Within HSE, Sb3Se2 (R-3m, #166) is found to have a lowest zone-centre optic mode frequency (negative when imaginary) of 33.13 cm^-1.

Zr4AuInN2 (P-6m2, #187) was studied in MACE-MPA-0 (machine-learned potential), where its lowest zone-centre optic mode frequency (negative when imaginary) equals 55.73 cm^-1.

Bi2Se2Te (I4/mmm, #139) was studied in HISS, where its lowest zone-centre optic mode frequency (negative when imaginary) equals -72.00 cm^-1.

Within HSE, Sc2AlO (P63/mmc) is found to have a lowest zone-centre optic mode frequency (negative when imaginary) of 96.97 cm^-1.

Within HSE12s, fluorite-type platinum dialuminide (-1.2% uniaxial strain along [001]) is found to have a lowest zone-centre optic mode frequency (negative when imaginary) of 237.1 cm^-1.

Sc2IrPd (P4/mmm, #123) was studied in HISS, where its lowest zone-centre optic mode frequency (negative when imaginary) equals 95.30 cm^-1.

Within PET-OMat-S (machine-learned potential), Au2SnInSb (P3m1, #156) is found to have a lowest zone-centre optic mode frequency (negative when imaginary) of 42.02 cm^-1.

RhPSe (P213, #198) was studied in PET-OMat-S (machine-learned potential), where its lowest zone-centre optic mode frequency (negative when imaginary) equals 142.8 cm^-1.

BaMgO2 (P4/nmm) was studied in MACE-MPA-0 (machine-learned potential), where its lowest zone-centre optic mode frequency (negative when imaginary) equals 75.73 cm^-1.

Li3Ti3Ir3SnSi2 (Imm2, #44) (+0.75% biaxial strain in the (100) plane) was studied in PET-OMAD-S (machine-learned potential), where its lowest zone-centre optic mode frequency (negative when imaginary) equals 83.87 cm^-1.

Within r²SCAN, HfTiZnGa (I-4m2, #119) is found to have a lowest zone-centre optic mode frequency (negative when imaginary) of 155.2 cm^-1.

wolfram (P6/mmm, #191) was studied in AM05, where its lowest zone-centre optic mode frequency (negative when imaginary) equals -213.9 cm^-1.

Within DFT-LDA, Pb2SiGe3 (Cm) (on the lattice of Sn2SiGe3) is found to have a lowest zone-centre optic mode frequency (negative when imaginary) of 41.70 cm^-1.

ordered Sn0.25Ge0.75Se (Pm, #6) was studied in r2SCAN+rVV10, where its lowest zone-centre optic mode frequency (negative when imaginary) equals 35.04 cm^-1.

Within GGA-PBEsol, La3RuSb (Pm-3m, #221) is found to have a lowest zone-centre optic mode frequency (negative when imaginary) of 22.96 cm^-1.

calcium tungsten oxide (I41/a, #88) (-2% uniaxial strain along [001]) was studied in r²SCAN, where its lowest zone-centre optic mode frequency (negative when imaginary) equals 89.06 cm^-1, its average ε∞ equals 3.641, its long-wavelength index of refraction (isotropic average) equals 1.908 and its birefringence (ne − no) equals 0.008. As measured, unstrained CaWO4 (I41/a) has a refractive index of 1.92 (at 430 nm). As measured, unstrained CaWO4 (scheelite, I41/a) has an electronic permittivity of 3.75 (along c) and a size of the birefringence of 0.016 (single crystal, at 589 nm).

Within r²SCAN, copper aluminum sulfide (P63/mmc, #194) is found to have a lowest zone-centre optic mode frequency (negative when imaginary) of 26.04 cm^-1, an average ε∞ of 6.266 and a long-wavelength index of refraction (isotropic average) of 2.503. Measurements on CuAlS2 (chalcopyrite, I-42d) find a refractive index of 2.4.

Within rVV10, SnSc4Te7 (P-3m1, #164) is found to have a lowest zone-centre optic mode frequency (negative when imaginary) of 15.80 cm^-1.

SnCd3SSe3 (R3m, #160) (at 1 GPa) was studied in r²SCAN, where its lowest zone-centre optic mode frequency (negative when imaginary) equals 49.98 cm^-1.

Within r²SCAN, RbF2 (I4/mmm) (+3% uniaxial strain along [100], other dimensions held) is found to have a lowest zone-centre optic mode frequency (negative when imaginary) of 81.14 cm^-1.

Within GGA-PBEsol, Y3RuAl3Si2 (P-62m, #189) is found to have a lowest zone-centre optic mode frequency (negative when imaginary) of 130.1 cm^-1, a ρab (phonon-limited, 300 K) of 51.59 μΩ cm, a ρph(300 K) along c of 38.58 μΩ cm, an electron-phonon coupling constant λ of 0.276 and an electron mean free path λ (300 K) of 6.683 nm.

MgRuO4 (Pnc2, #30) was studied in MACE-MPA-0 (machine-learned potential), where its lowest zone-centre optic mode frequency (negative when imaginary) equals 114.5 cm^-1.

Within HSE, CaZnGa2 (R-3m, #166) is found to have a lowest zone-centre optic mode frequency (negative when imaginary) of 62.24 cm^-1.

Within GGA-PBEsol, hafnium germanate (Cmmm, #65) (+1% biaxial strain in the (001) plane) is found to have a lowest zone-centre optic mode frequency (negative when imaginary) of 139.5 cm^-1.

Within r²SCAN, AgSnGaF6 (P3) (+3% biaxial strain in the (0001) plane) is found to have a lowest zone-centre optic mode frequency (negative when imaginary) of 67.64 cm^-1, an average ε∞ of 2.933, a long-wavelength index of refraction (isotropic average) of 1.713 and a birefringence (ne − no) of -0.091.

Within GGA-PBEsol, WSnO4 (Pnna, #52) (+1.5% biaxial strain in the (001) plane) is found to have a lowest zone-centre optic mode frequency (negative when imaginary) of 24.17 cm^-1.

Within GGA-PBEsol, LiScAuIn (F-43m, #216) is found to have a lowest zone-centre optic mode frequency (negative when imaginary) of 132.5 cm^-1 and a birefringence (ne − no) of 0.000.

Within GGA-PBEsol, Li4CuNBrCl (Imm2, #44) (-1% biaxial strain in the (010) plane) is found to have a lowest zone-centre optic mode frequency (negative when imaginary) of 88.18 cm^-1.

Ga4Al3PAs6 (R3m, #160) (+3% uniaxial strain along [0001]) was studied in GGA-PBEsol, where its lowest zone-centre optic mode frequency (negative when imaginary) equals 35.92 cm^-1.

Within r2SCAN+D3(BJ), Mg2AlNO2 (Cmc21) is found to have a lowest zone-centre optic mode frequency (negative when imaginary) of 185.2 cm^-1, an average ε∞ of 3.284 and a long-wavelength index of refraction (isotropic average) of 1.812.

Pb6S5Se (C2/m, #12) was studied in GGA-PBEsol, where its lowest zone-centre optic mode frequency (negative when imaginary) equals 45.99 cm^-1.

Within r²SCAN, AgAlSiSe4 (I-4) is found to have a lowest zone-centre optic mode frequency (negative when imaginary) of 50.52 cm^-1, an average lattice thermal conductivity at 300 K of 2.042 W/(m K), a κph(300 K) perpendicular to the c axis of 2.053 W/(m K), a c-axis lattice thermal conductivity at 300 K of 2.020 W/(m K) and a κl,avg (300 K, no isotope scattering) of 2.067 W/(m K).